Calculated properties

Formula & Symmetry & Case & Theory & Remark & Result \\
\hline
beta-elemental gallium & - & - & phonons alone in r²SCAN, at 300 K & relaxed again into space group Cmcm & electron MFP at 300 K (r²SCAN, incl. SOC correction if any) 8.0 nm; resistivity due to phonon scattering at 300 K, calculated with the r2SCAN functional and any correction for spin-orbit interaction 9.76 μΩ-cm \\
hexagonal Ra6Pt2TlBi & P-6, No. 174 & - & r²SCAN+rVV10 & - & mean atomic volume 41 Å3/atom \\
hexagonal manganese(II) carbodiimide & P63/mmc, No. 194 & - & r2SCAN & - & D_calc 3.48 g/cc; energy above the convex hull of competing phases -12 meV/atom; cohesive energy of the solid 5.41 eV atom⁻¹ \\
(110)-oriented orthorhombic TiNbRu2 surface & Cmmm, No. 65 & - & r2SCAN & - & E_surf 2.5 J m⁻² \\
CsInSb2As2 & C2 & temperature: 600, bands: hse06, carriers: electrons, doping: 19 & strained cells' stresses (r²SCAN) & - & longitudinal elastic constant cl (input to AMSET) 33 GPa \\
rhombohedral HfTe & R-3m, No. 166 & - & r²SCAN+rVV10 & - & shear modulus G 27 GPa; modulus of elasticity 66 GPa \\
rhombohedral RbPbNb3WO12 & R3m, No. 160 & - & r2SCAN & - & formation enthalpy -2.5 eV atom⁻¹ \\
(011)-oriented monoclinic lutetium disilicate surface & P21/c, No. 14 & - & r2SCAN & - & E_surf 1.4 J m⁻² \\
orthorhombic CsScO2 & Cmce, No. 64 & - & HSE06 & - & theoretical Eg^dir 4.95 eV; theoretical energy gap including spin-orbit interaction 4.95 eV \\
orthorhombic AlAsSe3 & Cmc21, No. 36 & - & optB88-vdW & - & D_calc 4.45 g/cc; energy above the convex hull of competing phases 29 meV/atom \\
Cs2Si2Te2S3 & P213 & - & r²SCAN+rVV10 & - & formation enthalpy -0.9 eV atom⁻¹ \\
monoclinic Zn2Ga2O5 & Cm, No. 8 & - & r2SCAN & - & clamped-ion permittivity ε∞ computed with the r2SCAN functional 3.41 \\
orthorhombic RbLaSiO4 & P212121, No. 19 & temperature: 300 & r2SCAN & - & LTC in the direction of easiest heat flow at 300 K from the phonon Boltzmann equation at the r2SCAN level 2.34 W m⁻¹ K⁻¹; isotropic average of the lattice thermal conductivity tensor at 300 K without isotopic disorder (phonon Boltzmann equation, r2SCAN meta-GGA) 2.09 W m⁻¹ K⁻¹; fractional four-phonon contribution to the inverse lifetime of heat-carrying phonons at 300 K from Boltzmann transport theory at the r2SCAN level 6.0 %; phonon MFP at 50% of cumulative κL at 300 K from the Boltzmann transport equation with r2SCAN 17.3 nm; aa component of the lattice thermal conductivity tensor at 300 K (BTE with r2SCAN force constants) 2.01 W m⁻¹ K⁻¹; b-axis lattice thermal conductivity at 300 K from the Boltzmann transport equation with r2SCAN 2.34 W m⁻¹ K⁻¹ \\
marcasite-type ruthenium diphosphide & - & - & strained cells' levels (r²SCAN, without spin-orbit coupling) & - & hole deformation potential 2.0 eV \\
tetragonal CsAlTiSiO6 & I41/a, No. 88 & temperature: 300 & Boltzmann equation in PET-MAD, on a structure that the potential relaxed and DFT didn't & - & average phonon thermal conductivity at 300 K from Boltzmann transport with an ML potential 1.10 W m⁻¹ K⁻¹; lattice thermal conductivity (LTC) along the highest-LTC direction, MLFF-based BTE, 300 K 1.12 W m⁻¹ K⁻¹; phonon thermal conductivity κph in the direction where it is lowest, from the Boltzmann equation with an ML potential at 300 K 1.09 W m⁻¹ K⁻¹; κph anisotropy ratio (max/min, 300 K, MLFF + BTE) 1.02; average lattice thermal conductivity without isotope scattering at 300 K from the Boltzmann transport equation with a machine-learned interatomic potential 1.10 W m⁻¹ K⁻¹; average phonon broadening relative to mode frequency at 300 K from the BTE with a machine-learning force field 7.37 % \\
orthorhombic Fe6GaTe6 & Fmmm, No. 69 & - & r2SCAN & - & D_calc 5.37 g/cc; energy above the convex hull of competing phases 105 meV/atom; cohesive energy of the solid 3.49 eV atom⁻¹; electronic density of states at the Fermi level N(EF) 0.08 per eV per atom \\